{"formula": "orthorhombic Ti2TcO6", "sg": "Pbcn, no. 60", "xc": "r2SCAN", "largest atomic magnetic moment [Bohr magnetons]": 1.65, "Js [T]": 0.37}
{"formula": "Hf5Au4In3", "sg": "P-43m", "xc": "r2SCAN", "largest atomic magnetic moment [Bohr magnetons]": 0.28, "Js [T]": 0.04, "absolute DOS spin polarization at EF [%]": 85}